[RPBE] Ni substituting for Si at the Σ5 (210)[001] symmetric tilt grain boundary in fluorite NiSi2, 1.30 nm² per antisite atom (remark: not checked against measurements): solute binding energy at the most stable site relative to a substitutional site in bulk NiSi2, negative if bound = -0.35 eV